Calculated properties

Task: estimate the r2SCAN result for C15b Cu4MgSn.
Answer: V/N 14.2 Å^3/atom

Q: What does r2SCAN+rVV10 give for Mo2Te3 (space group R-3)?
A: The V/N is 25.1 Å^3/atom.

Q: What does r2SCAN give for N2Re (space group P2_1/c)?
A: The V/N is 8.9 Å^3/atom.

Q: What does r2SCAN+rVV10 give for C2LaSc (space group C2/m)?
A: The V/N is 17.2 Å^3/atom.

Task: estimate the r2SCAN result for Cu2GaGe (space group P-3m1).
Answer: V/N 15.5 Å^3/atom

Q: What does r2SCAN+rVV10 give for CuI6ORu2 (space group P-1)?
A: The V/N is 29.2 Å^3/atom.

Q: What does r2SCAN give for BaCuO3Y (space group Pnma)?
A: The V/N is 17.7 Å^3/atom.

Q: What does r2SCAN+rVV10 give for GaHfO6Sb (space group Pc)?
A: The V/N is 11.0 Å^3/atom.

Q: What does r2SCAN+U give for CuLuO3 (space group R3c)?
A: The V/N is 10.8 Å^3/atom.

Task: estimate the r2SCAN result for IrRuSn6 (space group P4/n).
Answer: V/N 22.5 Å^3/atom

Q: What does r2SCAN+U give for Fe5O15Ru3 (space group P6_322)?
A: The V/N is 10.2 Å^3/atom.

Task: estimate the r2SCAN+rVV10 result for CoCuFeS4Zn (space group I-4).
Answer: V/N 18.2 Å^3/atom